First-principles data

Ba-Pt-Ga compound BaPtGa$_{3}$ [I4mm, no. 107], (100) slab, t$_{film}$ = 13.4 Å
functional: optB88-vdW
work function: 3.67 eV

Ni-Ag-In-Bi compound Ni$_{2}$Ag$_{2}$In$_{5}$Bi [P3m1, no. 156], (11$\bar{2}$0) slab, t$_{film}$ = 4.5 Å
functional: DFT (r2SCAN)
work function: 4.06 eV

Ta-W-Mo compound TaWMo$_{4}$ [Cmmm, no. 65], (100) slab, t$_{film}$ = 4.5 Å
functional: DFT (r2SCAN)
work function: 4.48 eV

gold tin antimonide (AuSn$_{2}$Sb) [R$\bar{3}$m, no. 166], (10$\bar{1}$0) slab, t$_{film}$ = 7.3 Å
functional: optB86b-vdW
work function: 4.39 eV

Sc-Au-In compound Sc$_{4}$Au$_{3}$In [R$\bar{3}$m, no. 166], (11$\bar{2}$0) slab, t$_{film}$ = 9.6 Å
functional: r²SCAN+SOC
work function: 3.80 eV

Nb-Ru compound Nb$_{3}$Ru [Cmcm, no. 63], (001) slab, t$_{film}$ = 4.5 Å
functional: hybrid DFT (HSE06)
work function: 4.29 eV

Hf2RuAu6 [C2/m], (001) surface, 12.4 Å film
functional: DFT (r2SCAN)
work function: 4.62 eV

V2RhPd2 [I4/mmm], (110) surface, 7.6 Å film
functional: hybrid DFT (HSE06)
work function: 4.56 eV

titanium aluminum nitride (TiAlN) [I$\bar{4}$m2, no. 119], (100) slab, t$_{film}$ = 8.3 Å
functional: DFT (PBEsol)
work function: 3.45 eV

Hf4TiN5 [I4/m], (001) surface, 6.7 Å film
functional: DFT (r2SCAN)
work function: 2.13 eV

Pd2B [Pnnm], (110) surface, 13.8 Å film
functional: DFT (PBEsol)
work function: 4.46 eV

W-Pd compound WPd$_{4}$ [R$\bar{3}$m, no. 166], (10$\bar{1}$1) slab, t$_{film}$ = 4.8 Å
functional: WC
work function: 4.82 eV

Ir-Pt-Sn compound IrPt$_{2}$Sn$_{4}$ [R$\bar{3}$m, no. 166], (11$\bar{2}$0) slab, t$_{film}$ = 10.6 Å
functional: hybrid DFT (HSE06)
work function: 4.66 eV

lanthanum palladium arsenide (LaPdAs) [P6$_{3}$/mmc, no. 194], (11$\bar{2}$0) slab, t$_{film}$ = 6.5 Å
functional: DFT (PBEsol)
work function: 3.73 eV

Lu2Cu2In [P4/mbm], (101) surface, 9.8 Å film
functional: AM05
work function: 2.85 eV

vanadium sulfide (V$_{3}$S$_{2}$), Ti replacing vanadium (13-fold site) in a sheet, with 16.7% titanium
functional: MS-PBEl
remark: doubtful
work function: 4.10 eV

Cr3Al4 [I4/mmm], (100) surface, 7.5 Å film
functional: DFT (PBEsol)
remark: doubtful
work function: 4.02 eV

strontium copper arsenide (SrCu$_{2}$As$_{2}$), (100) surface slab, thickness: approx. 11 Å, indexing: ordered cell
functional: DFT (r2SCAN)
work function: 3.93 eV

Hf-In compound HfIn$_{2}$ [Cmmm, no. 65], (010) slab, t$_{film}$ = 20.2 Å
functional: DFT (PBEsol)
work function: 3.99 eV

protactinium oxide (PaO$_{2}$) [Fm$\bar{3}$m, no. 225], (311) slab, t$_{film}$ = 8.1 Å
functional: hybrid DFT (HSE06)
work function: 2.91 eV

manganese gallium silicide (Mn$_{2}$Ga$_{2}$Si) [P$\bar{3}$m1, no. 164], (0001) slab, t$_{film}$ = 14.9 Å
functional: hybrid DFT (HSE06)
remark: doubtful
work function: 4.80 eV

tetragonal TbNi₂Ge₂ [I4/mmm], (100) slab, 8.0 Å thick layer
functional: DFT (PBEsol)
work function: 4.16 eV

Sr-Au-Cu compound Sr$_{3}$Au$_{4}$Cu$_{2}$ [C2/m, no. 12], (110) slab, t$_{film}$ = 8.3 Å
functional: HSE12s
work function: 2.95 eV

Y-Cu-Al compound Y$_{2}$CuAl$_{3}$ [P6$_{3}$/mmc, no. 194], (10$\bar{1}$0) slab, t$_{film}$ = 9.5 Å
functional: DFT (PBEsol)
work function: 3.26 eV

Mg-Ru-Sn compound MgRu$_{2}$Sn$_{2}$ [P4/mbm, no. 127], (100) slab, t$_{film}$ = 11.2 Å
functional: TM
work function: 4.41 eV

Ca-Pt-Zn compound CaPtZn$_{3}$ [Cmcm, no. 63], (110) slab, t$_{film}$ = 10.3 Å
functional: DFT (r2SCAN)
work function: 4.00 eV

Mg-Ni-In compound MgNiIn [Pnma, no. 62], (100) slab, t$_{film}$ = 17.0 Å
functional: DFT (PBEsol)
work function: 4.08 eV

Pd-In compound PdIn$_{2}$ [Fm$\bar{3}$m, no. 225], (111) slab, t$_{film}$ = 14.7 Å
functional: DFT (PBEsol)
work function: 4.16 eV

tantalum nickel sulfide (TaNi$_{2}$S$_{3}$) [P2$_{1}$/m, no. 11], atomically thin sheet, 1-layer
functional: rev-vdW-DF2
work function: 5.53 eV

calcium copper silicide (CaCu$_{2}$Si) [R$\bar{3}$m, no. 166], (10$\bar{1}$0) slab, t$_{film}$ = 5.9 Å
functional: DFT (r2SCAN)
work function: 3.76 eV

Hf-Fe-In compound Hf$_{2}$FeIn [P4/mmm, no. 123], (110) slab, t$_{film}$ = 6.4 Å
functional: DFT (r2SCAN)
work function: 4.13 eV

B2 ScZn [Pm-3m], (110) surface, 4.7 Å film
functional: DFT-LDA
work function: 3.19 eV